Calculated properties

HSE06 on r²SCAN geometries predicts that a Ga atom (bonded to 4 O; 4.00 Å from the defect) at interstitial H (charge +1; as a hydroxyl; nearest metals Ga at 2.4 Å, In at 2.7 Å, Ga at 2.8 Å, Zn at 2.9 Å and Ga at 2.9 Å) in low-density amorphous InGaZnO4 (5.53 g/cm³) (remark: such values missed their lab check; a learned potential made the glass) has a ⁷¹Ga quadrupolar coupling constant C_Q of 13.3 MHz.